Calculated properties

| compound | symmetry | system | theory | remark | result |
|---|---|---|---|---|---|
| BaTe2O6 | Cmcm | Ba-site vacancy (V(Ba)) | r²SCAN with HSE06 band edges | further charges may be stable | transition level above valence band (+2/+1) 0.68 eV; transition level below conduction band (+2/+1) 2.66 eV; transition level above valence band (+1/0) 0.69 eV; transition level below conduction band (+1/0) 2.64 eV; transition level above valence band (0/-1) 0.96 eV; transition level below conduction band (0/-1) 2.37 eV |
| MgO | Fm-3m | Ti on Mg's site | hybrid DFT (HSE06) | - | transition level above valence band (+2/+1) 3.01 eV; transition level below conduction band (+2/+1) 3.53 eV; transition level above valence band (+1/0) 4.89 eV; transition level below conduction band (+1/0) 1.65 eV |
| MgZn2Se3 | Cc | Se antisite on the Zn site (Se(Zn)), 4a (0.0, 0.42, 0.0) | hybrid DFT (HSE06) | - | transition level above valence band (-1/-2) 1.99 eV; transition level below conduction band (-1/-2) 0.80 eV |
| Ca2Al2Sn2O9 | Pbcn | Al-site vacancy (V(Al)) | hybrid DFT (HSE06) | - | transition level above valence band (+3/+2) 1.19 eV; transition level below conduction band (+3/+2) 3.64 eV; transition level above valence band (+2/+1) 1.20 eV; transition level below conduction band (+2/+1) 3.64 eV; transition level above valence band (+1/0) 1.84 eV; transition level below conduction band (+1/0) 2.99 eV |
| defect chalcopyrite zinc gallium telluride | - | interstitial Ga (Ga(i)) | r²SCAN+rVV10 with HSE06 band edges | - | transition level above valence band (+3/+1) 0.68 eV; transition level below conduction band (+3/+1) 1.12 eV; transition level above valence band (+1/-1) 1.56 eV; transition level below conduction band (+1/-1) 0.24 eV |
| perovskite potassium trifluoromagnesate | - | Mg antisite on the K site (Mg(K)) | r²SCAN with HSE06 band edges | - | transition level above valence band (+1/0) 7.53 eV; transition level below conduction band (+1/0) 2.08 eV; transition level above valence band (0/-1) 8.36 eV; transition level below conduction band (0/-1) 1.24 eV |
| W2O3(PO4)2 | Pnma | interstitial Li (Li(i)) | r²SCAN with HSE06 band edges | further charges may be stable | transition level above valence band (+1/0) 3.15 eV; transition level below conduction band (+1/0) 0.81 eV |
| Ba3P2Se8 | P21/c | N on Se's site, site 4e at 0.12 0.55 0.15 | r²SCAN+rVV10 with HSE06 band edges | further charges may be stable | transition level above valence band (0/-1) 0.68 eV; transition level below conduction band (0/-1) 1.36 eV |